Hf4CuZn [P4/mmm] by DFT-r2SCAN => intraband plasma frequency 3.46 eV, root mean square (RMS) electron velocity on the Fermi surface 4.01 ×10⁵ m/s, electrical resistivity times electron MFP 17.4 ×10⁻¹⁶ Ω m², min. plasma freq. 2.49 eV, largest intraband plasma frequency 3.86 eV, ρ0λ along the best axis 14.2 ×10⁻¹⁶ Ω m²
Ta4Nb5Pd [P4/mmm, #123] by DFT-r2SCAN => principal EFG component Vzz at the Pd site -8.23 ×10²¹ V/m², (Vxx − Vyy)/Vzz at the Pd site 0.00, Pd quadrupolar coupling magnitude 131 MHz, highest-frequency Pd NQR line 39.4 MHz
CaAg3Zn2 [Cmcm, #63] by DFT-r2SCAN => real part of the dielectric function at 633 nm -15, imaginary dielectric function ε2(633 nm) 15
ScVSbO6 [C2/c, #15] by r²SCAN+U => bulk elastic modulus 177 GPa